| Crystal | Space group | Case | Method | Remark | Surface energy γ [J/m^2] |
|---|---|---|---|---|---|
| trigonal magnesium osmium oxide MgOs2O6 | P321 | (11-21)-oriented surface | r2SCAN meta-GGA | - | 1.62 |
| tetragonal sodium tetrathioantimonate | - | (110)-oriented surface | r2SCAN meta-GGA | - | 0.27 |
| monoclinic Mg2Si5N8 | Cc | (310)-oriented surface | r2SCAN meta-GGA | - | 2.31 |
| triclinic Mg2TiNbO5N | P1 | (111)-oriented surface | r2SCAN meta-GGA | - | 1.12 |
| triclinic AlSi5B23 | P1 | (1-10)-oriented surface | r2SCAN+rVV10 | may be polar | 2.07 |
| rhombohedral cesium zirconium fluoride CsZr3F13 | R-3m | (01-15)-oriented surface | r2SCAN+rVV10 | - | 0.36 |
| NaSr2CdSnBi | P3m1 | (11-20) surface | r2SCAN+rVV10 | - | 0.70 |
| Na2MgSc2Te5 | P3m1 | (01-14) surface | r2SCAN+rVV10 | - | 0.48 |
| cubic Au2AgPb intermetallic | Fm-3m | (331)-oriented surface | r2SCAN+rVV10 | - | 0.85 |
| Tm3B49C7 | P1 | (011) surface | r2SCAN meta-GGA | may be polar | 2.75 |
| CdBr2Cl3 | P-1 | (013) surface | r2SCAN+rVV10 | may be polar | 0.21 |
| orthorhombic strontium calcium gold arsenide SrCaAu2As2 | Pnnm | (201)-oriented surface | r2SCAN+rVV10 | - | 0.86 |
| orthorhombic hafnium cobalt hydride Hf2Co2H | Cmce | (010)-oriented surface | DFT (PBEsol) | - | 1.47 |
| orthorhombic chromium titanium nitride CrTi2N3 | Immm | (130)-oriented surface | DFT (PBEsol) | - | 1.46 |
| orthorhombic rubidium thallium bismuth fluoride Rb2TlBi2F10 | Pmmm | (130)-oriented surface | r2SCAN meta-GGA | - | 0.24 |
| CdIn2SiAs4 | I-42m | (101) surface | r2SCAN+rVV10 | - | 0.87 |
| chalcopyrite lithium indium ditelluride | - | (110)-oriented surface | r2SCAN meta-GGA | - | 0.34 |
| trigonal lanthanum manganese aluminum silicide La2MnAlSi2 | P-3m1 | (0001)-oriented surface | r2SCAN meta-GGA | - | 1.17 |
| Th2COTe | I-4m2 | (001) surface | r2SCAN+rVV10 | - | 0.89 |
| cubic hafnium antimonide HfSb | P2_13 | (201)-oriented surface | DFT (PBEsol) | - | 1.39 |
| LiSi2N3 | Cc | (201) surface | r2SCAN meta-GGA | may be polar | 2.52 |
| cubic scandium gold germanide ScAuGe | F-43m | (100)-oriented surface | r2SCAN meta-GGA | - | 1.30 |
| GeTc2O6 | Pbcn | (210) surface | r2SCAN meta-GGA | - | 1.50 |
| cubic LiMnAl2 intermetallic | Fm-3m | (100)-oriented surface | r2SCAN meta-GGA | - | 1.43 |